First-principles data

According to TASK, an oxygen vacancy with Cl added, close to the interface between SiO2 and Si(001) (model 2) (0.8 Å into the Si from interface 1) (remark: one site in one model; the passivant doesn't stay bonded at the defect; the same calculation in HSE06 missed its lab check) has a transition level above valence band of Si (+1/-1) of 0.49 eV.